[r²SCAN+rVV10] Hf0.5Zr0.5O2 (polar orthorhombic Pca2₁) doped with Ca on 6.25% of the cation sublattice and charge-balanced by vacancies on 3.12% of O sites, Hf15Zr15Ca2O62 SQS (one configuration), (001) film strained biaxially by +2%, collective polarization reversal with role reversal of polar and spacer layers: average relative displacement of anions and cations on polarization reversal = 0.456 Å, average effective charge carried by an anion during switching = -1.89 e
[r²SCAN+rVV10] wurtzite AlN with Ga on 4.17% of the cation sites and La on 4.17% of the cation sites, stress-free, one quasi-random Al44Ga2La2N48 cell, uniform polarization reversal through the layered hexagonal structure: average relative displacement of anions and cations on polarization reversal = 1.193 Å, average effective charge carried by an anion during switching = -2.96 e
[r²SCAN+rVV10] (In, Y)-codoped w-AlN with In on 4.17% and Y on 4.17% of cation sites, stress-free, one Al44In2Y2N48 SQS, homogeneous ferroelectric reversal along the path through the layered-hexagonal nonpolar reference: average relative displacement of anions and cations on polarization reversal = 1.179 Å, average effective charge carried by an anion during switching = -2.97 e
[r²SCAN+rVV10] ZrO2 (polar orthorhombic Pca2₁) doped with Er on 6.25% of the cation sublattice and charge-balanced by vacancies on 1.56% of O sites, Zr30Er2O63 SQS (one configuration), (111) film strained biaxially by +2%, collective polarization reversal, o-t-o path: average relative displacement of anions and cations on polarization reversal = 0.477 Å, average effective charge carried by an anion during switching = -1.96 e